Simulation summary

formula & space group & method & remark & heat of formation [eV per atom] & expt. \\
\hline
Cu6SeS3 & R3 & DFT-r2SCAN & - & -0.2 & - \\
Zn2ScNO2 & Cmc21 & MACE-MPA-0 (machine-learned potential) & - & -1.7 & - \\
Cd$_{2}$AgInS$_{4}$ & Cm, #8 & TPSS & doubtful: it includes the strain energy of another functional's geometry & -0.5 & - \\
Au7Ge & Fm-3m & MACE-MPA-0 (machine-learned potential) & - & 0.0 & - \\
Ba2SrS3 & Immm & r2SCAN+rVV10 & - & -2.5 & - \\
ZrAuPb & P-6m2, #187 & DFT-r2SCAN & - & -0.2 & - \\
K3In2Br5 & I4/mmm & DFT (LDA) & - & -1.5 & - \\
PbFCl-type lanthanum fluoride selenide & - & RPA@r2SCAN & - & -3.2 & - \\
AlScZr$_{2}$ & Pmm2, #25 & optB88-vdW & doubtful: it includes the strain energy of another functional's geometry & -0.2 & - \\
rock salt magnesium selenide & Fm-3m, #225 & DFT (LDA) & - & -1.3 & formation enthalpy = -272 kJ/mol (NaCl type (B1), 298 K) \\
Na$_{2}$MgHfTe$_{4}$ & P2/m, #10 & DFT-r2SCAN & - & -1.1 & - \\
ordered SnS$_{0.5}$Se$_{1.5}$ & Pm, #6 & r2SCAN+D3(BJ) & - & -0.5 & - \\
Zr$_{4}$N$_{2}$SbS & P-6m2, #187 & DFT-PBEsol & - & -1.5 & - \\
Ti$_{4}$IrAu & P4/mmm, #123 & WC & doubtful: it includes the strain energy of another functional's geometry & -0.5 & - \\
elpasolite K$_{2}$NaInF$_{6}$ & - & PET-MAD-S 1.6 (machine-learned potential) & - & -3.0 & - \\
ordered Hf$_{0.5}$Zr$_{0.5}$O$_{2}$ & Pc, #7 & DFT-r2SCAN & - & -3.8 & - \\
double perovskite Cs$_{2}$NaLuBr$_{6}$ & - & WC & doubtful: it includes the strain energy of another functional's geometry & -2.1 & - \\
copper(II) hexafluorotitanate & Fm-3m, #225 & SevenNet-0 (machine-learned potential) & - & -2.6 & - \\
CrIr$_{5}$ & P-62m, #189 & SevenNet-l3i5 (machine-learned potential) & - & -0.2 & - \\
ordered Tl$_{2}$S$_{0.5}$Se$_{0.5}$ & C2/m, #12 & DFT (LDA) & doubtful: it includes the strain energy of another functional's geometry & -0.3 & - \\
ordered AlTe$_{0.5}$Se$_{0.5}$ & P-6m2, #187 & r2SCAN+D4 & - & -0.6 & - \\
Ca$_{3}$SeSiC$_{2}$ & Cmmm, #65 & vdW-DF-C09 & - & -0.3 & - \\
NaMgSb & P4/nmm, #129 & DFT-PBEsol & - & -0.5 & - \\
TiZn$_{2}$Sb & P4/mmm, #123 & MS-B86bl & - & -0.1 & - \\
Mg$_{6}$CdO$_{7}$ & R-3m, #166 & WC & - & -2.7 & - \\
Mg3ZnS2Te2 & Pmm2 & OFR2 & - & -1.0 & - \\
VAl$_{2}$F$_{4}$ & I4/mmm, #139 & DFT-r2SCAN & - & -2.4 & - \\
Ru$_{2}$NiAl$_{3}$ & Cmmm, #65 & mBEEF & doubtful: it includes the strain energy of another functional's geometry & -0.9 & - \\
InZn$_{5}$ & P4/mmm, #123 & DFT-HSE06 & - & 0.1 & - \\
HfV$_{2}$S$_{2}$Se$_{3}$Te & Cm, #8 & rVV10 & - & -0.8 & - \\
WPt$_{3}$Zn$_{2}$ & P4/mmm, #123 & DFT-PBEsol & - & -0.5 & - \\
Ni$_{2}$CuGa & P4/mmm, #123 & DFT-PBEsol & - & -0.3 & - \\